First-principles data

| crystal | symmetry | system | theory | remark | ω_max(Γ) [cm^-1] |
|---|---|---|---|---|---|
| Ni2PtAg3Bi6 | R-3 | +0.5% biaxial strain in the (0001) plane | PBEsol | without LO-TO splitting | 178 |
| Al3N2As | P3m1 | in the unit cell of Ga3N2As | r2SCAN | without LO-TO splitting | 740 |
| SrPd2In | P6_3/mmc | - | PBEsol | without LO-TO splitting | 189 |
| AgNCO | Cmcm | +1% (100) biaxial strain | r²SCAN+D3(BJ) | without LO-TO splitting | 2182 |